{"formula": "Nb2PtSi2", "sg": "P4/mbm", "xc": "r2SCAN+rVV10", "density of states within about 0.4 eV of the Fermi level [states/eV per atom]": 0.520}
{"formula": "MgZr4Cu", "sg": "P4/mmm", "case": "Au substituting for Mg, 1 in 4", "xc": "r²SCAN", "density of states within about 0.4 eV of the Fermi level [states/eV per atom]": 0.805}
{"formula": "PdAl", "sg": "P213", "case": "Mg substituting for Pd, 6.25% Mg", "xc": "PBEsol+D3(BJ)", "density of states within about 0.4 eV of the Fermi level [states/eV per atom]": 0.169}
{"formula": "Mg2NSnY", "sg": "No. 123", "case": "neutral Mg antisite on the Sn site (Mg(Sn)), cell size N_atoms = 30", "xc": "HSEsol", "density of states within about 0.4 eV of the Fermi level [states/eV per atom]": 0.138}